Computed values

Task: estimate the EAM (force field) result for rhombohedral FeCo3Pt3 in R3m, #160.
Answer: lowest ω_opt(Γ) (< 0 if imaginary) 36.69 cm-1